{"compound": "RuBa₂O₆", "space_group": "P2₁/c", "method": "r2SCAN", "atomic volume [A^3/atom]": 15.1}
{"compound": "CuBS2", "space_group": "Pmc21", "method": "r2SCAN", "atomic volume [A^3/atom]": 14.1}
{"compound": "CuSi₂O₅", "space_group": "P2/m", "method": "r2SCAN+U+rVV10", "atomic volume [A^3/atom]": 11.4}
{"compound": "HfPdO₄", "space_group": "P2/m", "method": "r2SCAN", "atomic volume [A^3/atom]": 11.5}
{"compound": "ReMo₃O₁₂", "space_group": "P31m", "method": "r2SCAN+U", "atomic volume [A^3/atom]": 14.9}
{"compound": "Sn₄Cs₁₀Te₃", "space_group": "I4̄2m", "method": "r2SCAN+rVV10", "atomic volume [A^3/atom]": 48.1}
{"compound": "Zn₃Rh₄Ge", "space_group": "Im3̄m", "method": "r2SCAN", "atomic volume [A^3/atom]": 13.3}
{"compound": "In₂C", "space_group": "P2", "method": "r2SCAN", "atomic volume [A^3/atom]": 21.6}